Calculated properties

ScRu₂ (space group No. 194) / GGA-PBEsol (remark: not checked against measurements) / electron-phonon coupling parameter: 0.855 / a-axis transport EPC constant: 0.825 / c-axis transport electron–phonon coupling constant: 0.844 / Allen-Dynes logarithmic average phonon frequency: 15.6 meV
FeSi-type PdAl / RPBE (remark: not checked against measurements) / electron-phonon coupling parameter: 0.217 / transport e-ph coupling strength λtr: 0.220 / Allen-Dynes logarithmic average phonon frequency: 19.6 meV
L12 ZrRh3 (space group Pm-3m) / RPBE (remark: not checked against measurements) / electron-phonon coupling parameter: 0.413 / transport e-ph coupling strength λtr: 0.410 / Allen-Dynes logarithmic average phonon frequency: 17.4 meV
LiPt₇ (space group No. 225) / GGA-PBEsol (remark: not checked against measurements) / electron-phonon coupling parameter: 0.406 / transport e-ph coupling strength λtr: 0.409 / Allen-Dynes logarithmic average phonon frequency: 12.8 meV
δ-Ni₂Al₃ / GGA-PBEsol (remark: not checked against measurements) / electron-phonon coupling parameter: 0.138 / a-axis transport EPC constant: 0.147 / c-axis transport electron–phonon coupling constant: 0.131 / Allen-Dynes logarithmic average phonon frequency: 27.1 meV
HfMo₂ (space group No. 227) / r²SCAN with spin–orbit coupling (remark: not checked against measurements) / electron-phonon coupling parameter: 0.276 / transport e-ph coupling strength λtr: 0.284 / Allen-Dynes logarithmic average phonon frequency: 18.6 meV
NbS (space group No. 187) / r2SCAN meta-GGA (remark: not checked against measurements) / electron-phonon coupling parameter: 0.606 / a-axis transport EPC constant: 0.680 / c-axis transport electron–phonon coupling constant: 0.639 / Allen-Dynes logarithmic average phonon frequency: 23.5 meV
bcc Ta / r²SCAN with spin–orbit coupling (remark: not checked against measurements) / electron-phonon coupling parameter: 1.00 / transport e-ph coupling strength λtr: 0.975 / Allen-Dynes logarithmic average phonon frequency: 12.2 meV [lab value: electron–phonon coupling constant = 0.65]
epsilon1-Cu3Ge (space group Pmmn), with the a axis shorter than b / RPBE (remark: not checked against measurements) / electron-phonon coupling parameter: 0.339 / a-axis transport EPC constant: 0.350 / transport e-ph coupling strength in the b direction, λtr,b: 0.350 / c-axis transport electron–phonon coupling constant: 0.361 / Allen-Dynes logarithmic average phonon frequency: 13.2 meV
Cu3Au-type PdCu₃ / RPBE (remark: not checked against measurements) / electron-phonon coupling parameter: 0.139 / transport e-ph coupling strength λtr: 0.136 / Allen-Dynes logarithmic average phonon frequency: 14.9 meV
PdAl₂ (space group No. 225) / r²SCAN with spin–orbit coupling (remark: not checked against measurements) / electron-phonon coupling parameter: 0.416 / transport e-ph coupling strength λtr: 0.415 / Allen-Dynes logarithmic average phonon frequency: 17.9 meV
B2 RuGa (space group No. 221) / GGA-PBEsol (remark: not checked against measurements) / electron-phonon coupling parameter: 0.556 / transport e-ph coupling strength λtr: 0.646 / Allen-Dynes logarithmic average phonon frequency: 14.6 meV
half-Heusler MgAuSn / r2SCAN meta-GGA (remark: not checked against measurements) / electron-phonon coupling parameter: 0.315 / transport e-ph coupling strength λtr: 0.296 / Allen-Dynes logarithmic average phonon frequency: 12.1 meV
LiCu₂Si (space group No. 225) / r2SCAN meta-GGA (remark: not checked against measurements) / electron-phonon coupling parameter: 0.282 / transport e-ph coupling strength λtr: 0.302 / Allen-Dynes logarithmic average phonon frequency: 19.4 meV
epsilon-Cu₃Sn (space group No. 59), a < b setting / r²SCAN with spin–orbit coupling (remark: not checked against measurements) / electron-phonon coupling parameter: 0.285 / a-axis transport EPC constant: 0.284 / transport e-ph coupling strength in the b direction, λtr,b: 0.308 / c-axis transport electron–phonon coupling constant: 0.323 / Allen-Dynes logarithmic average phonon frequency: 12.4 meV
NbRh₃ (space group No. 194) / RPBE (remark: not checked against measurements) / electron-phonon coupling parameter: 0.288 / a-axis transport EPC constant: 0.280 / c-axis transport electron–phonon coupling constant: 0.289 / Allen-Dynes logarithmic average phonon frequency: 20.0 meV
CsCl-type RuAl / r2SCAN meta-GGA (remark: not checked against measurements) / electron-phonon coupling parameter: 0.382 / transport e-ph coupling strength λtr: 0.406 / Allen-Dynes logarithmic average phonon frequency: 19.4 meV
cuprostibite (Cu₂Sb) / r²SCAN with spin–orbit coupling (remark: not checked against measurements) / electron-phonon coupling parameter: 0.312 / a-axis transport EPC constant: 0.358 / c-axis transport electron–phonon coupling constant: 0.308 / Allen-Dynes logarithmic average phonon frequency: 11.4 meV
LuRh₃B₂ (space group No. 191) / GGA-PBEsol (remark: not checked against measurements) / electron-phonon coupling parameter: 0.714 / a-axis transport EPC constant: 0.629 / c-axis transport electron–phonon coupling constant: 0.865 / Allen-Dynes logarithmic average phonon frequency: 12.3 meV
C15 CuBe₂ / r2SCAN meta-GGA (remark: not checked against measurements) / electron-phonon coupling parameter: 0.171 / transport e-ph coupling strength λtr: 0.186 / Allen-Dynes logarithmic average phonon frequency: 38.7 meV
C54 TiSi₂ (space group No. 70), a < b < c axis setting / r2SCAN meta-GGA (remark: not checked against measurements) / electron-phonon coupling parameter: 0.299 / a-axis transport EPC constant: 0.301 / transport e-ph coupling strength in the b direction, λtr,b: 0.328 / c-axis transport electron–phonon coupling constant: 0.296 / Allen-Dynes logarithmic average phonon frequency: 30.8 meV
hexagonal PtPb / GGA-PBEsol (remark: not checked against measurements) / electron-phonon coupling parameter: 0.773 / a-axis transport EPC constant: 0.647 / c-axis transport electron–phonon coupling constant: 0.723 / Allen-Dynes logarithmic average phonon frequency: 7.21 meV
Heusler LuCu2In (space group Fm-3m) / r2SCAN meta-GGA (remark: not checked against measurements) / electron-phonon coupling parameter: 0.325 / transport e-ph coupling strength λtr: 0.350 / Allen-Dynes logarithmic average phonon frequency: 10.9 meV
Pd₂B (space group No. 58) / r2SCAN meta-GGA (remark: not checked against measurements) / electron-phonon coupling parameter: 0.328 / a-axis transport EPC constant: 0.337 / transport e-ph coupling strength in the b direction, λtr,b: 0.356 / c-axis transport electron–phonon coupling constant: 0.374 / Allen-Dynes logarithmic average phonon frequency: 13.9 meV
Re2C (space group P63/mmc) / RPBE (remark: not checked against measurements) / electron-phonon coupling parameter: 0.253 / a-axis transport EPC constant: 0.286 / c-axis transport electron–phonon coupling constant: 0.287 / Allen-Dynes logarithmic average phonon frequency: 29.6 meV
AuIn₂ (space group No. 225) / r2SCAN meta-GGA (remark: not checked against measurements) / electron-phonon coupling parameter: 0.409 / transport e-ph coupling strength λtr: 0.377 / Allen-Dynes logarithmic average phonon frequency: 8.11 meV
Ta₂Be (space group No. 140) / GGA-PBEsol (remark: not checked against measurements) / electron-phonon coupling parameter: 0.604 / a-axis transport EPC constant: 0.606 / c-axis transport electron–phonon coupling constant: 0.625 / Allen-Dynes logarithmic average phonon frequency: 14.6 meV
orthorhombic ScRuSi / GGA-PBEsol (remark: not checked against measurements) / electron-phonon coupling parameter: 0.589 / a-axis transport EPC constant: 0.600 / transport e-ph coupling strength in the b direction, λtr,b: 0.609 / c-axis transport electron–phonon coupling constant: 0.609 / Allen-Dynes logarithmic average phonon frequency: 18.6 meV
ThCr2Si2-type ScCo₂Si₂ / GGA-PBEsol (remark: not checked against measurements) / electron-phonon coupling parameter: 0.232 / a-axis transport EPC constant: 0.265 / c-axis transport electron–phonon coupling constant: 0.259 / Allen-Dynes logarithmic average phonon frequency: 26.2 meV